Relaxed structures from a DFT study of these cases:
- C on O's site with added H near the interface of amorphous Al2O3 on bixbyite In2O3(001)
- C on O's site near the interface of amorphous Al2O3 on bixbyite In2O3(001)

They can include metastable forms and reference structures, such as a clean host or a free molecule. Learned potentials proposed many of the starting structures, and made any amorphous part.

A periodic cell (Al44CHIn48O137, charge +1), relaxed in r2SCAN:
231
Lattice="10.1571 0 0 0 10.1571 0 0 0 26.5713" pbc="T T T"
O 6.505 4.052 0.126
O 1.979 4.549 0.282
O 3.888 9.492 0.344
In 2.683 7.792 0.951
In 7.886 2.712 1.11
In 0.09 4.979 1.08
In 7.609 7.774 1.137
In 0.221 9.857 1.064
In 5.3 0.591 1.242
In 2.711 2.804 1.235
In 5.349 5.449 1.248
O 9.316 1.26 2.09
O 1.199 6.456 2.138
O 6.312 9.111 2.128
O 4.206 4.05 2.23
O 4.007 6.806 2.327
O 1.719 9.183 2.409
O 3.662 1.348 2.542
O 8.743 4.15 2.477
O 6.794 6.355 2.518
O 9.075 8.678 2.465
O 6.507 1.756 2.618
O 1.37 3.643 2.679
In 7.821 0.132 3.316
In 2.654 5.257 3.307
In 0.47 7.769 3.644
In 9.972 2.685 3.677
In 5.514 7.77 3.659
In 4.91 2.682 3.756
In 2.657 0.161 3.984
In 7.779 5.229 4.05
O 1.334 1.701 4.831
O 6.431 3.682 4.823
O 9.094 6.815 4.798
O 3.992 8.725 4.755
O 8.732 1.272 4.864
O 3.64 4.138 4.903
O 1.714 6.354 4.879
O 6.782 9.197 4.852
O 6.304 6.439 5.23
O 1.237 9.111 5.205
O 4.085 1.336 5.277
O 9.189 4.031 5.258
In 0.133 0.487 6.211
In 2.666 2.701 6.213
In 7.758 2.691 6.218
In 5.201 4.898 6.225
In 0.138 5.588 6.211
In 2.652 7.774 6.203
In 7.737 7.776 6.2
In 5.21 9.959 6.199
O 6.318 1.352 7.18
O 1.24 4.041 7.199
O 4.074 6.431 7.178
O 9.168 9.111 7.183
O 3.617 9.196 7.547
O 1.692 1.272 7.586
O 9.088 1.714 7.636
O 6.768 4.112 7.554
O 8.706 6.351 7.551
O 6.388 8.739 7.623
O 3.996 3.652 7.671
O 1.313 6.821 7.652
In 7.732 0.152 8.392
In 2.652 5.23 8.407
In 0.467 2.687 8.742
In 4.838 7.775 8.731
In 5.54 2.686 8.755
In 9.915 7.769 8.76
In 2.64 0.141 9.098
In 7.731 5.235 9.076
O 6.379 6.806 9.837
O 6.761 1.262 9.94
O 3.986 1.705 9.928
O 9.077 3.638 9.857
O 3.603 6.361 9.926
O 1.286 8.74 9.934
O 8.683 9.198 9.945
O 1.678 4.106 9.975
O 6.329 4.043 10.3
O 9.148 6.418 10.333
O 4.043 9.128 10.324
O 1.208 1.335 10.367
In 5.176 0.503 11.294
In 2.637 2.661 11.31
In 7.738 2.694 11.263
In 0.096 4.848 11.264
In 5.198 5.578 11.253
In 2.651 7.782 11.276
In 7.683 7.768 11.28
In 0.067 9.977 11.312
O 4.09 3.985 12.153
O 6.243 9.111 12.225
O 1.203 6.386 12.288
O 9.127 1.35 12.397
O 6.38 1.79 12.641
O 8.704 4.115 12.617
O 6.73 6.357 12.627
O 3.952 6.787 12.621
O 9.072 8.738 12.657
O 1.324 3.594 12.762
O 1.621 9.164 12.781
O 3.585 1.286 12.862
In 7.624 0.11 13.414
In 2.674 5.22 13.373
In 4.899 2.765 13.815
In 0.426 7.663 13.753
In 9.906 2.747 13.892
In 5.412 7.714 13.922
In 7.857 5.326 14.137
In 2.501 0.207 14.284
O 3.911 4.35 14.795
O 8.979 6.996 14.839
O 6.934 8.988 14.889
O 0.867 1.274 15.102
O 6.649 3.605 15.074
O 5.619 1.254 15.24
O 8.488 1.274 15.215
O 9.342 4.205 15.305
O 1.878 6.025 15.273
O 6.25 6.233 15.339
O 2.411 8.527 15.447
C 3.939 8.605 15.416
Al 7.044 2.048 15.82
Al 8.015 8.081 15.876
Al 4.673 0.133 16.208
Al 9.79 0.552 16.213
O 3.211 1.145 16.238
H 4.301 7.882 16.165
Al 3.057 4.823 16.273
Al 6.022 4.785 16.269
O 1.607 3.767 16.388
Al 0.131 4.833 16.633
O 9.359 9.07 16.642
Al 1.826 7.23 16.695
Al 1.878 2.078 16.857
O 4.642 4.035 17.112
O 0.163 6.552 17.198
O 7.466 4.911 17.39
O 7.263 7.747 17.426
O 0.5 1.204 17.62
O 7.288 2.089 17.571
O 2.938 6.073 17.6
O 5.609 9.947 17.627
O 1.506 8.509 17.984
O 9.797 3.989 18.268
Al 9.923 8.119 18.293
Al 8.028 3.516 18.397
Al 7.66 6.354 18.396
O 2.459 2.793 18.5
Al 4.186 3.22 18.595
Al 5.899 8.327 18.603
Al 6.513 0.851 18.775
O 4.164 8.017 18.937
Al 0.724 0.735 19.343
O 6.234 6.608 19.342
Al 2.618 8.745 19.33
O 5.003 1.825 19.388
Al 1.086 3.641 19.361
Al 3.407 6.248 19.404
O 8.967 6.956 19.454
O 9.704 9.548 19.527
O 6.965 3.928 19.72
O 4.317 4.593 19.663
O 6.794 9.436 19.664
O 2.436 0.293 19.757
O 7.733 1.463 20.047
O 0.303 2.25 20.192
O 1.9 4.921 20.235
O 2.142 7.352 20.282
Al 5.988 5.351 20.585
Al 8.247 9.85 20.67
Al 3.96 1.041 20.795
Al 6.537 2.602 20.938
O 4.343 6.317 21.191
Al 8.62 6.809 21.257
Al 3.74 4.266 21.434
O 3.134 2.511 21.514
Al 9.309 2.305 21.608
Al 1.695 6.196 21.635
O 5.569 1.265 21.741
O 7.347 5.713 21.718
O 5.493 3.983 21.787
O 7.946 8.393 21.803
O 3.762 9.538 21.759
O 9.233 0.554 21.992
O 10.093 6.141 22.011
O 7.799 2.977 22.125
Al 4.027 7.759 22.192
O 0.191 3.426 22.534
O 2.54 4.715 22.68
Al 1.873 2.897 22.833
O 2.433 7.388 22.849
O 1.527 1.009 22.942
Al 6.966 4.27 23.097
Al 2.965 0.025 23.204
Al 6.979 8.322 23.343
Al 0.044 0.1 23.403
Al 9.986 4.992 23.42
Al 5.764 1.217 23.487
O 5.251 7.784 23.486
O 0.137 8.594 23.949
O 6.944 10.055 23.967
O 4.142 0.944 24.125
O 6.185 2.769 24.164
O 8.456 4.707 24.173
O 6.147 5.437 24.158
O 7.978 7.405 24.441
Al 1.782 7.731 24.535
O 1.709 3.185 24.612
O 0.891 5.905 24.566
O 2.517 9.381 24.653
O 9.522 1.089 24.768
Al 4.859 6.396 24.893
Al 2.364 4.911 25.176
O 4.146 4.62 25.328
Al 7.51 5.828 25.267
Al 7.957 0.384 25.372
O 3.16 6.838 25.44
Al 9.475 7.802 25.399
Al 0.5 2.283 25.569
Al 5.294 3.291 25.587
Al 3.25 0.498 25.752
O 6.046 6.763 26.29
O 0.903 8.102 26.322
O 8.637 9.18 26.307
O 4.24 2.031 26.435
O 1.613 1.196 26.525
O 6.958 1.2 26.505
O 8.814 6.368 26.545
O 9.611 3.248 26.552

A periodic cell (Al44CHIn48O137, charge +1, net moment 2 μB), relaxed in r2SCAN:
231
Lattice="10.1571 0 0 0 10.1571 0 0 0 26.5713" pbc="T T T"
O 9.601 3.196 0.001
O 6.584 4.035 0.125
O 1.976 4.541 0.213
O 3.887 9.425 0.336
In 2.666 7.733 0.932
In 0.109 4.954 1.038
In 7.896 2.683 1.148
In 7.607 7.727 1.148
In 0.221 9.806 1.079
In 2.726 2.809 1.191
In 5.318 5.404 1.193
In 5.282 0.543 1.26
O 9.324 1.224 2.103
O 1.201 6.425 2.133
O 6.32 9.082 2.135
O 4.217 4.015 2.228
O 4.005 6.772 2.308
O 1.732 9.141 2.413
O 3.664 1.333 2.534
O 8.775 4.136 2.483
O 6.774 6.308 2.506
O 9.08 8.64 2.469
O 6.511 1.723 2.631
O 1.394 3.624 2.653
In 7.837 0.11 3.323
In 2.666 5.235 3.298
In 0.495 7.75 3.645
In 5.518 7.737 3.646
In 9.999 2.676 3.667
In 4.925 2.67 3.753
In 2.671 0.151 3.973
In 7.801 5.221 4.038
O 4.019 8.718 4.746
O 1.363 1.707 4.828
O 6.453 3.677 4.822
O 9.117 6.804 4.796
O 6.8 9.183 4.849
O 8.757 1.267 4.866
O 3.667 4.142 4.905
O 1.749 6.35 4.875
O 6.331 6.437 5.23
O 1.266 9.11 5.207
O 4.107 1.332 5.274
O 9.223 4.03 5.255
In 0.17 0.502 6.207
In 2.7 2.709 6.212
In 7.793 2.697 6.209
In 5.234 4.9 6.224
In 0.174 5.584 6.203
In 2.691 7.78 6.198
In 7.767 7.778 6.192
In 5.245 9.964 6.186
O 6.349 1.365 7.173
O 1.285 4.058 7.207
O 4.12 6.444 7.201
O 9.199 9.126 7.161
O 8.755 6.37 7.547
O 3.66 9.213 7.54
O 1.732 1.292 7.581
O 9.13 1.739 7.64
O 6.817 4.127 7.553
O 1.363 6.824 7.638
O 6.431 8.755 7.62
O 4.037 3.669 7.675
In 7.77 0.176 8.373
In 2.702 5.258 8.418
In 0.513 2.72 8.746
In 4.881 7.808 8.733
In 9.982 7.804 8.724
In 5.593 2.709 8.751
In 2.701 0.184 9.09
In 7.797 5.25 9.067
O 6.437 6.83 9.824
O 6.817 1.288 9.936
O 4.037 1.757 9.943
O 9.144 3.687 9.876
O 1.352 8.776 9.878
O 8.752 9.238 9.914
O 1.734 4.164 9.985
O 3.647 6.404 9.978
O 6.388 4.068 10.299
O 9.233 6.457 10.315
O 4.114 9.171 10.316
O 1.274 1.395 10.352
In 5.264 5.61 11.235
In 7.774 7.807 11.218
In 5.225 0.548 11.296
In 2.692 2.727 11.322
In 7.808 2.726 11.258
In 0.17 4.922 11.294
In 2.702 7.855 11.299
In 0.139 10.022 11.271
O 4.151 4.078 12.184
O 6.319 9.138 12.203
O 9.206 1.4 12.377
O 1.256 6.476 12.396
O 6.437 1.821 12.626
O 8.77 4.153 12.64
O 6.863 6.351 12.569
O 9.101 8.79 12.618
O 1.717 9.251 12.635
O 4.059 6.904 12.707
O 1.382 3.696 12.756
O 3.617 1.365 12.873
In 7.706 0.151 13.399
In 2.741 5.305 13.413
In 4.951 2.802 13.82
In 5.683 7.677 13.799
In 0.404 7.825 13.818
In 9.971 2.81 13.896
In 7.919 5.328 14.174
In 2.407 0.299 14.25
O 3.846 4.298 14.84
O 8.93 7.031 14.897
O 6.945 8.981 14.863
O 6.719 3.578 15.073
H 3.45 7.915 15.127
C 3.994 8.865 15.142
O 8.626 1.135 15.197
O 5.733 1.277 15.187
O 1.003 1.63 15.159
O 6.147 6.144 15.254
O 2.186 6.369 15.346
O 0.978 9.197 15.291
O 9.34 4.196 15.376
Al 7.208 2.004 15.786
Al 7.982 8.111 15.949
Al 10.06 0.278 16.107
Al 4.701 0.287 16.155
O 3.263 1.252 16.311
Al 6.045 4.729 16.265
Al 3.12 4.923 16.338
O 1.609 3.966 16.491
Al 1.841 2.184 16.81
Al 0.013 4.755 16.804
Al 1.73 7.116 16.904
O 9.106 9.095 16.93
O 4.657 4.078 17.169
O 0.119 6.471 17.298
O 7.031 7.627 17.347
O 7.485 4.874 17.398
O 7.292 2.094 17.547
O 5.614 9.988 17.544
O 0.567 1.132 17.58
O 3.023 6.125 17.715
O 1.437 8.519 17.966
O 9.767 3.94 18.412
Al 7.476 6.317 18.404
Al 9.808 8.172 18.356
O 2.407 2.84 18.546
Al 7.998 3.466 18.464
Al 5.862 8.414 18.497
Al 4.142 3.236 18.637
Al 6.509 0.872 18.73
O 4.164 8.196 18.918
O 5.958 6.509 19.25
Al 0.716 0.741 19.32
Al 2.567 8.761 19.305
O 4.975 1.811 19.382
Al 3.791 6.408 19.386
O 8.77 6.997 19.438
Al 1.089 3.607 19.522
O 6.824 9.428 19.575
O 9.73 9.535 19.634
O 6.881 3.926 19.719
O 2.413 0.284 19.767
O 4.216 4.582 19.755
O 7.693 1.476 20.013
O 2.18 7.268 20.138
O 0.276 2.194 20.254
Al 5.913 5.296 20.633
O 1.823 4.743 20.651
Al 8.21 9.882 20.681
Al 3.941 1.008 20.794
Al 6.512 2.582 20.948
O 4.395 6.384 21.212
Al 8.51 6.845 21.259
O 3.098 2.43 21.544
Al 3.642 4.205 21.533
Al 1.56 6.326 21.489
O 5.569 1.22 21.742
Al 9.344 2.304 21.704
O 7.274 5.726 21.694
O 5.455 3.939 21.813
O 7.852 8.422 21.807
O 3.731 9.502 21.771
O 9.148 0.559 22.049
O 10.003 6.184 21.968
O 7.806 3.002 22.098
Al 4.012 7.747 22.251
O 0.24 3.418 22.616
O 2.369 7.32 22.77
O 1.469 0.948 22.95
Al 1.916 2.814 22.959
Al 6.92 4.231 23.114
O 2.821 4.474 23.091
Al 2.922 0 23.2
Al 10.15 0.054 23.421
Al 9.95 5.001 23.398
Al 6.936 8.317 23.378
Al 5.722 1.186 23.498
O 5.219 7.778 23.544
O 0.112 8.545 23.938
O 6.897 10.035 24.008
O 4.092 0.925 24.119
O 8.423 4.693 24.148
O 6.171 2.735 24.169
O 6.112 5.409 24.157
O 7.957 7.375 24.43
O 0.893 5.85 24.509
Al 1.753 7.649 24.508
O 2.516 9.3 24.627
O 1.726 3.008 24.723
O 9.489 1.031 24.798
Al 4.861 6.376 24.926
Al 2.438 4.797 25.055
Al 7.491 5.791 25.274
Al 7.922 0.35 25.406
O 3.154 6.778 25.358
Al 9.452 7.77 25.401
Al 0.473 2.189 25.629
Al 5.346 3.23 25.647
O 4.231 4.607 25.573
Al 3.227 0.431 25.756
O 6.064 6.756 26.292
O 0.894 8.042 26.302
O 8.617 9.141 26.32
O 4.246 1.966 26.439
O 6.932 1.191 26.524
O 8.813 6.333 26.529
O 1.594 1.091 26.568

A periodic cell (Al44CHIn48O137, charge +2, net moment 1 μB), relaxed in r2SCAN:
231
Lattice="10.1571 0 0 0 10.1571 0 0 0 26.5713" pbc="T T T"
O 6.52 4.076 0.082
O 1.975 4.525 0.296
O 3.889 9.485 0.335
In 2.683 7.792 0.953
In 7.887 2.718 1.099
In 0.089 4.98 1.084
In 7.611 7.772 1.138
In 0.218 9.847 1.057
In 5.302 0.587 1.235
In 2.717 2.791 1.243
In 5.357 5.449 1.254
O 9.323 1.262 2.073
O 1.209 6.456 2.134
O 6.319 9.115 2.125
O 4.22 4.043 2.22
O 4.014 6.808 2.331
O 1.727 9.189 2.403
O 3.679 1.346 2.54
O 8.75 4.148 2.47
O 6.803 6.354 2.517
O 9.084 8.677 2.458
O 6.519 1.761 2.604
O 1.385 3.645 2.687
In 7.835 0.14 3.307
In 2.668 5.26 3.304
In 0.49 7.779 3.64
In 9.986 2.685 3.67
In 5.529 7.775 3.658
In 4.934 2.689 3.751
In 2.676 0.167 3.981
In 7.803 5.238 4.047
O 1.36 1.713 4.829
O 6.456 3.69 4.819
O 9.12 6.822 4.792
O 4.018 8.739 4.757
O 6.805 9.207 4.847
O 8.755 1.278 4.856
O 3.671 4.154 4.898
O 1.744 6.369 4.878
O 6.331 6.452 5.229
O 1.265 9.12 5.203
O 4.112 1.348 5.273
O 9.219 4.043 5.251
In 0.167 0.504 6.202
In 2.698 2.719 6.204
In 7.791 2.705 6.207
In 5.232 4.911 6.218
In 0.172 5.599 6.201
In 2.686 7.791 6.2
In 7.77 7.79 6.188
In 5.242 9.976 6.19
O 6.352 1.369 7.177
O 1.282 4.065 7.193
O 4.116 6.451 7.193
O 9.205 9.127 7.169
O 6.809 4.131 7.547
O 8.751 6.375 7.545
O 1.732 1.291 7.585
O 9.125 1.735 7.629
O 6.427 8.757 7.618
O 3.656 9.213 7.553
O 4.033 3.672 7.669
O 1.359 6.84 7.655
In 7.772 0.169 8.369
In 2.701 5.26 8.404
In 0.512 2.711 8.725
In 5.586 2.709 8.741
In 4.882 7.801 8.728
In 9.97 7.8 8.741
In 2.694 0.174 9.095
In 7.785 5.251 9.057
O 9.138 3.671 9.847
O 6.431 6.834 9.84
O 6.813 1.274 9.938
O 4.045 1.735 9.934
O 1.344 8.772 9.946
O 8.732 9.226 9.922
O 1.734 4.142 9.957
O 3.655 6.391 9.966
O 6.383 4.063 10.292
O 9.202 6.448 10.316
O 4.109 9.162 10.332
O 1.269 1.373 10.37
In 7.8 2.706 11.232
In 0.167 4.908 11.241
In 5.257 5.606 11.237
In 7.748 7.786 11.249
In 5.246 0.529 11.29
In 2.7 2.716 11.281
In 2.723 7.833 11.299
In 0.115 10.006 11.28
O 4.148 4.046 12.156
O 1.285 6.452 12.277
O 6.298 9.124 12.267
O 9.195 1.364 12.386
O 6.451 1.816 12.645
O 8.766 4.125 12.579
O 6.799 6.329 12.618
O 9.106 8.757 12.607
O 1.397 3.67 12.724
O 4.053 6.905 12.717
O 1.698 9.193 12.822
O 3.662 1.319 12.853
In 7.701 0.126 13.427
In 2.74 5.292 13.366
In 0.429 7.732 13.749
In 4.945 2.792 13.797
In 9.989 2.803 13.812
In 5.641 7.688 13.895
In 7.851 5.218 14.125
In 2.563 0.257 14.256
O 9.045 6.768 14.71
O 3.917 4.346 14.797
O 7.083 8.906 14.916
O 1.033 1.463 15.039
O 6.628 3.619 15.08
O 5.726 1.213 15.217
O 8.549 1.281 15.179
O 1.975 6.13 15.238
O 9.3 4.059 15.341
O 6.239 6.267 15.417
O 2.621 8.584 15.607
C 3.988 8.552 15.618
O 9.914 9.026 15.561
Al 8.388 8.056 15.7
Al 7.126 2.07 15.799
Al 9.963 0.547 15.953
H 4.366 7.645 16.114
Al 4.794 0.135 16.21
O 3.293 1.102 16.23
Al 6.003 4.792 16.296
Al 3.051 4.859 16.261
O 1.62 3.79 16.387
Al 0.073 4.705 16.669
Al 1.758 7.193 16.719
Al 1.909 2.066 16.798
O 4.624 4.035 17.117
O 0.203 6.386 17.241
O 7.48 4.926 17.379
O 0.506 1.096 17.499
O 8.23 7.884 17.451
O 7.243 2.082 17.558
O 2.927 6.086 17.61
O 5.696 9.818 17.625
O 1.324 8.464 17.985
O 9.754 3.882 18.27
Al 7.733 6.412 18.309
Al 7.978 3.504 18.401
O 2.431 2.743 18.469
Al 9.836 7.88 18.473
Al 4.154 3.192 18.576
Al 6.5 0.837 18.781
Al 5.668 8.39 18.816
O 3.982 8.067 18.986
O 6.202 6.688 19.085
Al 0.617 0.676 19.259
O 4.937 1.751 19.327
Al 1.055 3.571 19.351
Al 3.244 6.192 19.421
Al 2.425 8.716 19.366
O 9.601 9.477 19.522
O 8.947 6.743 19.587
O 2.313 0.262 19.747
O 6.856 3.92 19.672
O 4.259 4.573 19.652
O 6.666 9.444 19.785
O 7.698 1.456 20.029
O 0.246 2.183 20.154
O 1.855 4.888 20.193
O 1.957 7.299 20.278
Al 5.907 5.37 20.494
Al 8.194 9.819 20.717
Al 3.905 0.998 20.768
Al 6.494 2.61 20.932
O 4.338 6.396 21.077
Al 8.579 6.741 21.347
Al 3.7 4.18 21.409
O 3.078 2.462 21.481
Al 9.273 2.281 21.591
O 5.522 1.269 21.716
O 7.227 5.717 21.669
Al 1.633 6.145 21.672
O 3.711 9.521 21.739
O 5.438 3.983 21.759
O 7.921 8.355 21.826
O 9.178 0.538 22.004
O 7.773 3.004 22.078
O 10.048 6.077 22.078
Al 4.005 7.749 22.191
O 0.164 3.384 22.517
O 2.514 4.684 22.625
Al 1.838 2.857 22.828
O 2.418 7.346 22.843
O 1.492 0.985 22.942
Al 6.912 4.275 23.073
Al 2.933 0.011 23.199
Al 0.012 0.081 23.407
Al 6.945 8.307 23.367
Al 5.73 1.21 23.47
Al 9.971 4.921 23.472
O 5.217 7.778 23.483
O 0.12 8.572 23.941
O 6.912 10.05 23.961
O 4.108 0.944 24.104
O 6.155 2.767 24.129
O 6.116 5.438 24.145
O 8.409 4.681 24.16
O 7.953 7.378 24.442
Al 1.764 7.713 24.541
O 1.675 3.186 24.597
O 0.886 5.869 24.578
O 2.511 9.356 24.646
O 9.504 1.078 24.768
Al 4.833 6.384 24.899
Al 2.352 4.899 25.203
O 4.127 4.604 25.309
Al 7.475 5.791 25.285
Al 7.935 0.38 25.369
O 3.139 6.822 25.449
Al 9.45 7.787 25.398
Al 0.489 2.269 25.574
Al 5.288 3.286 25.573
Al 3.242 0.487 25.746
O 6.023 6.758 26.287
O 0.886 8.09 26.315
O 8.614 9.172 26.297
O 4.237 2.025 26.423
O 1.611 1.185 26.514
O 6.942 1.218 26.488
O 9.606 3.256 26.537
O 8.8 6.354 26.542

A periodic cell (Al44CHIn48O137, charge +4, net moment 1 μB), relaxed in r2SCAN:
231
Lattice="10.1571 0 0 0 10.1571 0 0 0 26.5713" pbc="T T T"
O 6.553 4.137 0.057
O 1.991 4.54 0.331
O 3.906 9.508 0.334
In 2.7 7.821 0.975
In 7.904 2.757 1.104
In 0.103 5.013 1.103
In 0.232 9.872 1.071
In 5.316 0.61 1.24
In 7.629 7.798 1.159
In 2.733 2.806 1.267
In 5.373 5.48 1.272
O 9.336 1.295 2.067
O 1.229 6.487 2.14
O 6.335 9.144 2.13
O 4.245 4.062 2.22
O 4.033 6.832 2.348
O 1.746 9.217 2.409
O 3.702 1.367 2.545
O 8.767 4.177 2.475
O 6.821 6.381 2.527
O 9.103 8.708 2.466
O 6.538 1.794 2.6
O 1.405 3.672 2.706
In 7.851 0.173 3.304
In 2.688 5.287 3.306
In 0.51 7.808 3.643
In 10.004 2.71 3.668
In 5.547 7.803 3.661
In 4.958 2.715 3.752
In 2.696 0.194 3.982
In 7.825 5.266 4.049
O 1.381 1.74 4.83
O 6.477 3.722 4.818
O 9.142 6.847 4.793
O 4.04 8.77 4.761
O 6.827 9.238 4.846
O 8.775 1.305 4.854
O 3.693 4.185 4.901
O 1.767 6.394 4.883
O 6.352 6.484 5.235
O 1.289 9.146 5.205
O 4.133 1.381 5.275
O 9.243 4.069 5.254
In 0.189 0.532 6.186
In 7.814 2.733 6.189
In 2.719 2.751 6.192
In 5.253 4.943 6.206
In 0.199 5.624 6.187
In 2.709 7.819 6.188
In 7.792 7.819 6.173
In 5.264 10.006 6.173
O 6.373 1.397 7.166
O 1.306 4.098 7.203
O 4.141 6.48 7.201
O 9.231 9.155 7.156
O 6.831 4.157 7.539
O 8.784 6.407 7.543
O 1.752 1.324 7.582
O 9.144 1.764 7.625
O 6.452 8.787 7.612
O 3.68 9.241 7.551
O 4.048 3.705 7.673
O 1.393 6.87 7.655
In 7.796 0.197 8.331
In 2.726 5.295 8.389
In 0.531 2.745 8.699
In 5.611 2.735 8.704
In 4.906 7.835 8.703
In 10.001 7.831 8.708
In 7.824 5.27 9.026
In 2.718 0.203 9.07
O 9.175 3.711 9.839
O 6.463 6.857 9.811
O 6.846 1.294 9.923
O 4.08 1.767 9.925
O 8.752 9.253 9.893
O 1.77 4.2 9.983
O 3.671 6.417 9.987
O 1.367 8.793 9.953
O 6.408 4.078 10.279
O 9.248 6.489 10.322
O 4.127 9.193 10.33
O 1.292 1.413 10.355
In 5.293 0.55 11.242
In 2.731 2.747 11.234
In 7.828 2.726 11.19
In 0.194 4.954 11.232
In 5.3 5.634 11.175
In 7.774 7.815 11.195
In 0.118 10.047 11.216
In 2.749 7.875 11.294
O 4.21 4.089 12.19
O 6.31 9.125 12.244
O 9.209 1.377 12.356
O 1.312 6.479 12.409
O 6.483 1.832 12.639
O 8.814 4.134 12.55
O 6.834 6.304 12.584
O 9.096 8.813 12.569
O 1.458 3.683 12.743
O 4.086 6.945 12.72
O 3.685 1.431 12.819
O 1.7 9.26 12.804
In 2.819 5.294 13.271
In 7.702 0.134 13.398
In 10.014 2.777 13.74
In 0.388 7.874 13.741
In 4.988 2.85 13.753
In 5.731 7.652 13.836
In 7.884 5.203 14.082
In 2.58 0.366 14.155
O 9.055 6.775 14.643
O 3.834 4.607 14.907
O 7.06 8.907 14.903
O 0.993 1.426 15.041
O 4.047 9.052 15.025
O 6.559 3.655 15.061
O 8.483 1.249 15.164
O 5.643 1.274 15.216
O 9.203 3.909 15.302
O 6.342 6.314 15.469
O 2.253 7.616 15.462
C 3.589 7.836 15.51
O 9.853 9.022 15.579
Al 8.346 8.007 15.686
Al 7.089 2.089 15.768
Al 9.891 0.539 15.947
Al 4.733 0.175 16.181
O 3.203 1.041 16.277
O 1.588 3.76 16.262
Al 6.044 4.826 16.323
H 4.101 7.505 16.411
Al 3.142 4.592 16.505
Al 10.111 4.49 16.648
Al 1.833 2.02 16.79
O 0.133 6.159 16.99
Al 1.567 7.056 17.045
O 4.694 3.947 17.181
O 7.514 4.872 17.401
O 0.444 1.078 17.515
O 7.167 2.041 17.532
O 8.238 7.877 17.46
O 2.818 5.932 17.645
O 5.588 9.74 17.569
O 1.158 8.369 18.138
O 9.708 3.765 18.27
Al 7.758 6.377 18.316
O 2.395 2.826 18.408
Al 7.918 3.408 18.448
Al 9.61 8.142 18.642
Al 6.419 0.795 18.747
Al 4.149 3.14 18.665
Al 5.592 8.339 18.804
O 3.883 8.007 18.889
O 6.184 6.654 19.025
Al 0.574 0.745 19.311
O 4.857 1.658 19.318
Al 1.014 3.604 19.378
Al 3.186 6.148 19.517
Al 2.39 8.713 19.456
O 8.931 6.814 19.619
O 9.487 9.627 19.594
O 2.248 0.266 19.736
O 6.772 3.904 19.663
O 4.197 4.54 19.715
O 6.6 9.424 19.749
O 7.609 1.469 19.981
O 0.24 2.232 20.221
O 1.761 4.949 20.173
O 1.986 7.314 20.386
Al 5.902 5.389 20.512
Al 3.935 0.98 20.824
Al 8.067 9.908 20.792
Al 6.52 2.622 20.968
O 4.382 6.442 21.057
Al 8.563 6.79 21.407
O 3.096 2.443 21.504
Al 3.75 4.128 21.488
O 7.231 5.732 21.648
O 5.557 1.266 21.735
Al 9.328 2.325 21.708
O 3.684 9.519 21.725
O 5.468 3.989 21.79
Al 1.614 6.149 21.753
O 7.865 8.403 21.845
O 9.124 0.586 22.048
O 7.807 3.051 22.069
O 10.025 6.104 22.124
Al 4.006 7.746 22.222
O 0.195 3.428 22.6
O 2.53 4.686 22.603
O 1.468 0.991 22.924
Al 1.858 2.859 22.883
O 2.435 7.342 22.897
Al 6.918 4.293 23.111
Al 2.906 0.01 23.211
Al 10.151 0.089 23.436
Al 6.927 8.333 23.423
Al 5.726 1.222 23.509
Al 9.953 4.957 23.535
O 5.203 7.817 23.511
O 0.113 8.579 23.944
O 6.91 10.076 23.994
O 4.086 0.964 24.083
O 6.154 2.792 24.128
O 6.112 5.482 24.137
O 8.392 4.69 24.191
O 7.956 7.383 24.449
O 1.735 3.178 24.637
O 0.914 5.863 24.595
Al 1.766 7.73 24.595
O 2.495 9.382 24.667
O 9.515 1.107 24.786
Al 4.833 6.406 24.929
O 4.142 4.627 25.315
Al 2.372 4.913 25.253
Al 7.455 5.796 25.331
Al 7.943 0.417 25.396
Al 9.438 7.814 25.419
O 3.144 6.841 25.491
Al 0.51 2.29 25.606
Al 5.303 3.309 25.593
Al 3.244 0.514 25.763
O 6.026 6.786 26.299
O 0.884 8.102 26.32
O 8.613 9.202 26.308
O 4.247 2.046 26.419
O 1.62 1.199 26.54
O 6.94 1.277 26.484
O 9.621 3.299 26.535
O 8.803 6.379 26.555
